Relaxed structures from a DFT study of EtSH adsorbed on β-Si3N4(10-10) with 4.5 NH2 and 4.5 NH per nm²

They can include metastable forms and reference structures, such as a clean host or a free molecule. Learned potentials proposed many of the starting structures, and made any amorphous part.

A slab (C2H36N54SSi36), relaxed in r2SCAN+rVV10 with the first 48 atoms held:
129
Lattice="11.5584 0 0 -1.5723 11.451 0 0 0 30" pbc="T T F"
H 10.957 0.417 5
H 8.768 2.325 5
H 6.58 4.234 5
H 4.391 6.143 5
H 2.203 8.051 5
H 0.014 9.96 5
H 4.838 0.961 6.159
H 2.649 2.869 6.159
H 0.461 4.778 6.159
H 9.831 6.686 6.159
H 7.642 8.595 6.159
H 5.454 10.504 6.159
Si 10.872 0.317 6.477
Si 8.683 2.225 6.477
Si 6.495 4.134 6.477
Si 4.306 6.042 6.477
Si 2.118 7.951 6.477
Si -0.071 9.859 6.477
N 5.232 0.477 6.955
N 9.247 0.663 6.975
N 3.044 2.386 6.955
N 7.058 2.571 6.975
N 0.855 4.294 6.955
N 4.87 4.48 6.975
N 10.225 6.203 6.955
N 2.681 6.388 6.975
N 8.037 8.111 6.955
N 0.493 8.297 6.975
N 5.848 10.02 6.955
N 9.863 10.205 6.975
N 0.355 1.511 7.179
N 9.725 3.42 7.179
N 7.536 5.328 7.179
N 5.348 7.237 7.179
N 3.159 9.145 7.179
N 0.971 11.054 7.179
Si 1.998 1.187 7.629
Si -0.191 3.095 7.629
Si 9.18 5.003 7.629
Si 6.991 6.912 7.629
Si 4.803 8.82 7.629
Si 2.614 10.729 7.629
Si 6.138 1.516 7.997
Si 3.95 3.425 7.997
Si 1.761 5.333 7.997
Si -0.427 7.242 7.997
Si 8.943 9.15 7.997
Si 6.754 11.059 7.997
N 7.256 0.607 8.942
N 5.061 2.506 8.946
N 2.873 4.415 8.947
N 0.684 6.323 8.943
N 10.052 8.232 8.942
N 7.867 10.145 8.944
N 2.117 1.257 9.358
N -0.064 3.174 9.358
N 9.308 5.086 9.358
N 7.119 6.995 9.358
N 4.927 8.9 9.361
N 2.741 10.814 9.361
Si 3.238 0.342 10.316
Si 1.051 2.248 10.309
Si 10.424 4.162 10.308
Si 8.235 6.071 10.309
Si 6.044 7.976 10.308
Si 3.852 9.887 10.311
Si 7.368 0.727 10.67
Si 5.181 2.635 10.672
Si 2.994 4.542 10.674
Si 0.805 6.451 10.668
Si 10.175 8.361 10.665
Si 7.992 10.271 10.669
N 6.815 2.299 11.148
N 2.438 6.117 11.148
N 0.248 8.029 11.124
N 9.623 9.936 11.141
N 9.002 0.391 11.155
N 4.627 4.21 11.154
N 4.15 1.418 11.286
N 1.946 3.331 11.303
N -0.24 5.242 11.307
N 9.132 7.15 11.308
N 6.951 9.052 11.311
N 4.789 10.934 11.317
N 0.159 1.209 11.373
N 9.528 3.12 11.366
N 7.34 5.029 11.366
N 5.151 6.94 11.371
N 2.96 8.848 11.378
N 0.781 10.756 11.392
Si 10.09 1.548 11.849
Si 7.9 3.456 11.84
Si 5.712 5.366 11.852
Si 3.52 7.271 11.853
Si 1.326 9.168 11.856
H 5.346 10.361 11.946
Si -0.853 11.086 11.857
H 0.133 4.792 12.133
H 9.525 6.687 12.119
H 7.378 8.563 12.089
H 2.256 2.925 12.175
H 4.298 1.155 12.253
H 3.549 10.908 13.224
N 1.234 8.846 13.547
N 10.058 1.315 13.565
N 7.854 3.206 13.553
N 5.671 5.114 13.561
N 3.472 7.006 13.56
N -0.912 10.82 13.56
H 7.202 0.635 13.918
H 6.935 3.423 13.932
H 4.767 5.369 13.949
H 2.548 7.209 13.932
H 0.308 9.032 13.917
H 5.814 9.547 13.904
H 9.177 1.628 13.965
H 10.812 1.788 14.049
H 9.754 11.083 13.966
H 8.536 3.758 14.061
H 6.385 5.625 14.069
H 4.138 7.566 14.082
H 1.914 9.327 14.128
H -0.167 11.256 14.09
S 3.454 11.313 14.511
C 6.83 0.016 14.735
C 5.977 10.134 14.811
H 7.055 10.295 14.909
H 6.959 0.59 15.654
H 5.63 9.547 15.664

A slab (C2H36N54SSi36), relaxed in r2SCAN+rVV10 with the first 48 atoms held:
129
Lattice="11.5584 0 0 -1.5723 11.451 0 0 0 30" pbc="T T F"
H 10.957 0.417 5
H 8.768 2.325 5
H 6.58 4.234 5
H 4.391 6.143 5
H 2.203 8.051 5
H 0.014 9.96 5
H 4.838 0.961 6.159
H 2.649 2.869 6.159
H 0.461 4.778 6.159
H 9.831 6.686 6.159
H 7.642 8.595 6.159
H 5.454 10.504 6.159
Si 10.872 0.317 6.477
Si 8.683 2.225 6.477
Si 6.495 4.134 6.477
Si 4.306 6.042 6.477
Si 2.118 7.951 6.477
Si -0.071 9.859 6.477
N 5.232 0.477 6.955
N 9.247 0.663 6.975
N 3.044 2.386 6.955
N 7.058 2.571 6.975
N 0.855 4.294 6.955
N 4.87 4.48 6.975
N 10.225 6.203 6.955
N 2.681 6.388 6.975
N 8.037 8.111 6.955
N 0.493 8.297 6.975
N 5.848 10.02 6.955
N 9.863 10.205 6.975
N 0.355 1.511 7.179
N 9.725 3.42 7.179
N 7.536 5.328 7.179
N 5.348 7.237 7.179
N 3.159 9.145 7.179
N 0.971 11.054 7.179
Si 1.998 1.187 7.629
Si -0.191 3.095 7.629
Si 9.18 5.003 7.629
Si 6.991 6.912 7.629
Si 4.803 8.82 7.629
Si 2.614 10.729 7.629
Si 6.138 1.516 7.997
Si 3.95 3.425 7.997
Si 1.761 5.333 7.997
Si -0.427 7.242 7.997
Si 8.943 9.15 7.997
Si 6.754 11.059 7.997
N 7.251 0.601 8.948
N 5.064 2.509 8.948
N 2.874 4.417 8.946
N 0.685 6.325 8.945
N 10.055 8.234 8.945
N 7.868 10.145 8.943
N 2.123 1.266 9.359
N -0.062 3.176 9.358
N 9.309 5.086 9.357
N 7.119 6.994 9.356
N 4.929 8.902 9.356
N 2.734 10.806 9.356
Si 3.238 0.34 10.309
Si 1.052 2.252 10.31
Si 10.424 4.162 10.307
Si 8.234 6.072 10.306
Si 6.043 7.978 10.308
Si 3.854 9.883 10.307
Si 7.365 0.716 10.675
Si 5.179 2.63 10.677
Si 2.991 4.541 10.673
Si 0.804 6.451 10.673
Si 10.174 8.356 10.672
Si 7.985 10.262 10.669
N 2.436 6.115 11.15
N 0.248 8.025 11.147
N 9.618 9.931 11.145
N 9.001 0.385 11.154
N 6.811 2.291 11.169
N 4.624 4.204 11.153
N 4.132 1.419 11.308
N 1.951 3.327 11.31
N -0.234 5.234 11.31
N 9.139 7.139 11.308
N 6.957 9.043 11.298
N 4.751 10.958 11.294
N 0.158 1.208 11.37
N 9.525 3.115 11.358
N 7.336 5.026 11.357
N 5.149 6.935 11.363
N 2.96 8.844 11.368
N 0.773 10.754 11.376
Si 10.088 1.545 11.841
Si 7.9 3.458 11.839
Si 5.709 5.363 11.842
Si 3.522 7.271 11.848
Si -0.858 11.083 11.844
Si 1.334 9.177 11.85
H 4.491 0.973 12.142
H 2.343 2.863 12.12
H 0.161 4.766 12.116
H 9.527 6.677 12.12
H 7.321 8.59 12.127
H 5.008 10.572 12.198
N 10.02 1.31 13.557
N 7.875 3.244 13.562
N 5.669 5.115 13.556
N 3.48 7.012 13.556
N 1.29 8.92 13.559
N -0.921 10.817 13.552
H 6.157 1.162 13.749
H 6.798 10.778 13.739
H 9.154 1.691 13.936
H 6.97 3.516 13.941
H 4.756 5.366 13.929
H 2.561 7.211 13.939
H 9.716 10.978 13.944
H 8.581 3.803 14.03
H 0.397 9.189 13.96
H 10.796 1.722 14.062
H 6.358 5.67 14.053
H 4.155 7.582 14.056
H 2.032 9.383 14.07
H -0.248 11.352 14.089
H 4.939 0.029 14.358
S 5.993 10.044 14.534
C 5.738 0.715 14.651
H 5.301 1.519 15.25
C 5.241 11.44 15.439
H 7.614 0.667 15.737
H 4.835 10.995 16.349

A slab (C2H36N54SSi36), relaxed in r2SCAN+rVV10 with the first 48 atoms held:
129
Lattice="11.5584 0 0 -1.5723 11.451 0 0 0 30" pbc="T T F"
H 10.957 0.417 5
H 8.768 2.325 5
H 6.58 4.234 5
H 4.391 6.143 5
H 2.203 8.051 5
H 0.014 9.96 5
H 4.838 0.961 6.159
H 2.649 2.869 6.159
H 0.461 4.778 6.159
H 9.831 6.686 6.159
H 7.642 8.595 6.159
H 5.454 10.504 6.159
Si 10.872 0.317 6.477
Si 8.683 2.225 6.477
Si 6.495 4.134 6.477
Si 4.306 6.042 6.477
Si 2.118 7.951 6.477
Si -0.071 9.859 6.477
N 5.232 0.477 6.955
N 9.247 0.663 6.975
N 3.044 2.386 6.955
N 7.058 2.571 6.975
N 0.855 4.294 6.955
N 4.87 4.48 6.975
N 10.225 6.203 6.955
N 2.681 6.388 6.975
N 8.037 8.111 6.955
N 0.493 8.297 6.975
N 5.848 10.02 6.955
N 9.863 10.205 6.975
N 0.355 1.511 7.179
N 9.725 3.42 7.179
N 7.536 5.328 7.179
N 5.348 7.237 7.179
N 3.159 9.145 7.179
N 0.971 11.054 7.179
Si 1.998 1.187 7.629
Si -0.191 3.095 7.629
Si 9.18 5.003 7.629
Si 6.991 6.912 7.629
Si 4.803 8.82 7.629
Si 2.614 10.729 7.629
Si 6.138 1.516 7.997
Si 3.95 3.425 7.997
Si 1.761 5.333 7.997
Si -0.427 7.242 7.997
Si 8.943 9.15 7.997
Si 6.754 11.059 7.997
N 7.256 0.607 8.941
N 5.061 2.505 8.948
N 2.873 4.415 8.945
N 0.684 6.324 8.944
N 10.054 8.233 8.945
N 7.866 10.143 8.945
N 2.12 1.262 9.357
N -0.064 3.175 9.358
N 9.307 5.085 9.358
N 7.118 6.993 9.359
N 4.927 8.897 9.36
N 2.741 10.81 9.359
Si 3.237 0.34 10.311
Si 1.05 2.248 10.309
Si 10.422 4.159 10.308
Si 8.233 6.068 10.309
Si 6.042 7.974 10.31
Si 3.854 9.887 10.311
Si 7.368 0.724 10.668
Si 5.176 2.626 10.675
Si 2.99 4.538 10.672
Si 0.803 6.448 10.67
Si 10.173 8.358 10.671
Si 7.986 10.266 10.671
N 2.436 6.115 11.143
N 0.247 8.022 11.143
N 9.617 9.931 11.148
N 8.999 0.387 11.153
N 6.811 2.295 11.156
N 4.622 4.203 11.151
N 4.142 1.411 11.295
N 1.945 3.328 11.307
N -0.239 5.236 11.309
N 9.132 7.144 11.31
N 6.946 9.048 11.313
N 4.779 10.945 11.306
N 0.156 1.207 11.369
N 9.526 3.115 11.364
N 7.337 5.026 11.366
N 5.15 6.933 11.371
N 2.962 8.844 11.375
N 0.773 10.751 11.372
Si 10.087 1.543 11.845
Si 7.9 3.454 11.844
Si 5.708 5.357 11.845
Si 3.519 7.266 11.849
Si 1.329 9.175 11.847
Si -0.856 11.085 11.851
H 5.27 10.413 12.016
H 2.299 2.891 12.148
H 0.147 4.777 12.124
H 9.525 6.678 12.119
H 7.361 8.568 12.103
H 4.367 1.056 12.219
N 10.042 1.291 13.556
N 7.861 3.204 13.554
N 5.66 5.09 13.553
N 3.467 6.999 13.556
N 1.26 8.9 13.553
N -0.903 10.829 13.558
H 6.176 1.101 13.742
H 4.046 9.903 13.697
H 4.744 5.294 13.942
H 2.57 7.281 13.944
H 0.323 9.076 13.908
H 6.424 10.726 13.947
H 9.141 1.538 13.956
H 6.969 3.476 13.958
H 9.758 11.085 13.958
H 10.763 1.786 14.068
H 8.599 3.678 14.062
H 6.35 5.615 14.079
H 4.197 7.475 14.071
H 1.891 9.49 14.084
H -0.17 11.302 14.073
C 4.401 10.348 14.629
S 5.377 0.617 14.714
H 6.201 9.164 14.735
C 5.907 10.218 14.763
H 3.89 9.842 15.453
H 6.257 10.651 15.701

A slab (C2H36N54SSi36), relaxed in r2SCAN+rVV10 with the first 48 atoms held:
129
Lattice="11.5584 0 0 -1.5723 11.451 0 0 0 30" pbc="T T F"
H 10.957 0.417 5
H 8.768 2.325 5
H 6.58 4.234 5
H 4.391 6.143 5
H 2.203 8.051 5
H 0.014 9.96 5
H 4.838 0.961 6.159
H 2.649 2.869 6.159
H 0.461 4.778 6.159
H 9.831 6.686 6.159
H 7.642 8.595 6.159
H 5.454 10.504 6.159
Si 10.872 0.317 6.477
Si 8.683 2.225 6.477
Si 6.495 4.134 6.477
Si 4.306 6.042 6.477
Si 2.118 7.951 6.477
Si -0.071 9.859 6.477
N 5.232 0.477 6.955
N 9.247 0.663 6.975
N 3.044 2.386 6.955
N 7.058 2.571 6.975
N 0.855 4.294 6.955
N 4.87 4.48 6.975
N 10.225 6.203 6.955
N 2.681 6.388 6.975
N 8.037 8.111 6.955
N 0.493 8.297 6.975
N 5.848 10.02 6.955
N 9.863 10.205 6.975
N 0.355 1.511 7.179
N 9.725 3.42 7.179
N 7.536 5.328 7.179
N 5.348 7.237 7.179
N 3.159 9.145 7.179
N 0.971 11.054 7.179
Si 1.998 1.187 7.629
Si -0.191 3.095 7.629
Si 9.18 5.003 7.629
Si 6.991 6.912 7.629
Si 4.803 8.82 7.629
Si 2.614 10.729 7.629
Si 6.138 1.516 7.997
Si 3.95 3.425 7.997
Si 1.761 5.333 7.997
Si -0.427 7.242 7.997
Si 8.943 9.15 7.997
Si 6.754 11.059 7.997
N 7.249 0.598 8.943
N 5.064 2.514 8.944
N 2.876 4.419 8.945
N 0.685 6.324 8.947
N 10.055 8.232 8.945
N 7.865 10.14 8.943
N 2.123 1.266 9.36
N -0.071 3.169 9.358
N 9.305 5.079 9.358
N 7.119 6.992 9.358
N 4.931 8.903 9.358
N 2.741 10.812 9.361
Si 3.234 0.343 10.312
Si 1.043 2.244 10.308
Si 10.417 4.154 10.313
Si 8.233 6.066 10.309
Si 6.045 7.976 10.308
Si 3.855 9.883 10.307
Si 7.373 0.725 10.667
Si 5.178 2.634 10.672
Si 2.994 4.541 10.67
Si 0.801 6.448 10.675
Si 10.173 8.357 10.672
Si 7.985 10.267 10.669
N 9.003 0.392 11.138
N 6.811 2.296 11.138
N 9.616 9.932 11.141
N 4.623 4.205 11.161
N 2.433 6.11 11.156
N 0.247 8.022 11.154
N 4.162 1.397 11.327
N 1.965 3.314 11.287
N -0.239 5.233 11.302
N 9.13 7.144 11.306
N 6.941 9.055 11.307
N 4.754 10.963 11.311
N 0.159 1.211 11.383
N 9.527 3.118 11.382
N 7.34 5.021 11.367
N 5.146 6.932 11.359
N 2.96 8.842 11.363
N 0.768 10.751 11.368
Si 7.893 3.445 11.847
Si 3.52 7.269 11.842
H 4.726 0.819 11.949
Si 10.085 1.539 11.861
Si 5.715 5.365 11.852
Si 1.331 9.18 11.852
Si -0.861 11.081 11.857
H 2.276 2.892 12.15
H 9.499 6.697 12.136
H 7.32 8.601 12.129
H 5.155 10.494 12.114
H 0.083 4.82 12.167
H 3.383 1.689 13.408
N 7.826 3.164 13.549
N 10.022 1.258 13.56
N 5.692 5.147 13.564
N 3.475 7.022 13.556
N 1.296 8.935 13.563
N -0.924 10.794 13.555
H 0.727 3.369 13.75
H 6.904 3.331 13.94
H 3.164 4.053 13.891
H 2.564 7.275 13.932
H 0.393 9.211 13.943
H 9.696 10.927 13.918
H 9.127 1.52 13.959
H 4.83 5.476 13.986
H 6.476 5.567 14.047
H 10.765 1.68 14.101
H 8.505 3.68 14.096
H 4.171 7.564 14.058
H 2.007 9.46 14.06
H -0.303 11.395 14.093
H 0.935 4.883 14.648
S 3.128 1.81 14.731
C 2.646 3.578 14.723
C 1.148 3.809 14.657
H 0.642 3.367 15.517
H 3.066 4.002 15.636
